First-principles data

Task: estimate the r²SCAN result for MgNi7P2 (I4/mmm).
Answer: Ni 3d electron count per atom (filled states) 8.9, centre of gravity of the occupied Ni 3d states with respect to the Fermi energy -2.13 eV, P 3p electron count per atom (filled states) 3.9 and centre of gravity of the occupied P 3p states with respect to the Fermi energy -5.81 eV

Task: estimate the HSE result for MnIrO4 (Pnc2).
Answer: size of the largest magnetic moment inside any manganese atomic sphere 2.84 μB, size of the largest magnetic moment inside any iridium atomic sphere 0.51 μB and size of the largest magnetic moment inside any oxygen atomic sphere 0.14 μB

Q: What does r²SCAN give for Ti6InC (R-3)?
A: The compression modulus is 125 GPa.

Q: What does r²SCAN give for MnFe2 (C2/m)?
A: The resistivity × MFP, worst axis is 38.8 ×10⁻¹⁶ Ω m².

Task: estimate the r²SCAN result for Y2GaSi2 (Immm).
Answer: resistivity × MFP, worst axis 26.7 ×10⁻¹⁶ Ω m²

Q: What does r2SCAN+rVV10 give for C26H38N6Ni (C2/m)?
A: The formation energy from the elements is -0.07 eV/atom.

Task: estimate the r2SCAN+U result for Na3PuO4(OH)2 (Fdd2).
Answer: unsigned on-site spin magnetic moment (Pu, w/ SOC) 0.97 μB and total spin magnetic moment with spin-orbit coupling 0.96 μB per formula unit

Task: estimate the r²SCAN result for SrY4Al5 (P4/mmm).
Answer: Y 4d electron count per atom (filled states) 2.2, centre of gravity of the occupied Y 4d states with respect to the Fermi energy -2.11 eV, Al 3p electron count per atom (filled states) 2.3 and centre of gravity of the occupied Al 3p states with respect to the Fermi energy -2.01 eV

Task: estimate the r2SCAN+rVV10 result for CuGa5Te8 (P-42m).
Answer: formation energy from the elements -0.36 eV/atom

Task: estimate the r²SCAN result for Ra2SrTi3O9 (Cmm2).
Answer: effective mass of electrons 0.75 mₑ

Task: estimate the r²SCAN result for Ti3Mo3Ga2 (R32).
Answer: Ti 3d electron count per atom (filled states) 2.8, centre of gravity of the occupied Ti 3d states with respect to the Fermi energy -1.66 eV, Mo 4d electron count per atom (filled states) 5.4, centre of gravity of the occupied Mo 4d states with respect to the Fermi energy -1.89 eV, Ga 4s electron count per atom (filled states) 1.1 and centre of gravity of the occupied Ga 4s states with respect to the Fermi energy -7.16 eV

Task: estimate the HSE result for SrNiPdP2 (I-4m2).
Answer: computed bandgap energy 0.00 eV

Task: estimate the r²SCAN result for NbVPd6 (P4/mmm).
Answer: formation energy from the elements -0.35 eV/atom

Q: What does r2SCAN+rVV10 give for Sn2BiSb (R-3m)?
A: The CIELAB lightness L* is 96, the CIELAB a* is 0.00, the CIE 1976 b* coordinate is 0.00 and the C*_ab is 0.00.

Q: What does r2SCAN+rVV10 give for TaNb2Se2S4 (P3m1)?
A: The N(E_F) with SOC is 0.46 per eV per atom.

Q: What does r2SCAN+rVV10 give for CsBiZnSe3 (P21/m)?
A: The mean Bader atomic volume of cesium is 37.6 Å3, the mean Bader atomic volume of bismuth is 23.5 Å3, the mean Bader atomic volume of zinc is 14.3 Å3 and the mean Bader atomic volume of selenium is 36.4 Å3.

Task: estimate the r2SCAN+rVV10 result for tetragonal thallium indium selenide.
Answer: band-gap shift per unit pressure -84.6 meV/GPa, computed band-gap deformation potential dE_g/d ln V 2.64 eV, computed a_V (lowest direct gap) 2.64 eV and B 31.2 GPa
As measured, it has a pressure slope of the gap of -148 meV/GPa (TlSe type, single crystal, indirect gap, optical absorption).

Task: estimate the r2SCAN+U result for orthorhombic holmium ferrite.
Answer: effective mass of electrons 3.80 mₑ

Task: estimate the r2SCAN+rVV10 result for Pt2TiS6 (C2/m).
Answer: shear modulus G 22.2 GPa, Young's modulus of elasticity 56.4 GPa, Poisson's coefficient ν 0.27, D_calc 5.88 g/cm3, B 32.0 GPa and elastic anisotropy (universal index) 5.4

Q: What does r2SCAN shifted to the HSE06 gap give for CdAu2O4 (I41/a)?
A: The photon energy at which the direct absorption coefficient reaches 1 μm⁻¹ is 3.11 eV, the computed onset energy in excess of the band gap E_g is 0.14 eV, the photon energy at which the direct absorption coefficient reaches 10 μm⁻¹ is 4.13 eV, the 589 nm absorption coefficient due to k-conserving transitions is 0.00 per μm and the ideal solar cell efficiency η (thickness L = 0.5 μm, direct absorption) is 3.5 %.

Q: What does r²SCAN give for V6Mo5Ir (Immm)?
A: The N(E_F) with SOC is 0.51 per eV per atom.

Task: estimate the r2SCAN+rVV10 result for C6H5NS4 (P21/c).
Answer: shortest C–H distance 1.08 Å, shortest C–N distance 1.16 Å, C–C nearest-neighbor distance 1.35 Å and shortest C–S distance 1.66 Å

Task: estimate the r²SCAN result for CaLaMg2Co (P4/mmm).
Answer: La 5d electron count per atom (filled states) 3.2, centre of gravity of the occupied La 5d states with respect to the Fermi energy -1.57 eV, La 4f electron count per atom (filled states) 0.2, centre of gravity of the occupied La 4f states with respect to the Fermi energy -1.04 eV, Co 3d electron count per atom (filled states) 8.1 and centre of gravity of the occupied Co 3d states with respect to the Fermi energy -1.76 eV

Task: estimate the r2SCAN+rVV10 result for Ba2SbAt (R-3m).
Answer: computed bandgap energy 1.28 eV